Calculated properties

DD-PBE0 on HSE06 geometries gives the (Y_{La} + Si_{La}) complex in hexagonal lanthana (charge 0, spin 1/2, about Cs symmetry, nucleus: Y with 7 O at 2.19 to 2.96 Å and 1 Si at 3.19 Å, part of the defect and with the most spin) (remark: this charge is never the stable one; the isotropic part lacks core polarization) a ⁸⁹Y isotropic hyperfine coupling constant of -17.5 MHz and a ⁸⁹Y uniaxial hyperfine constant (A∥ − a_iso)/2 of -1.02 MHz.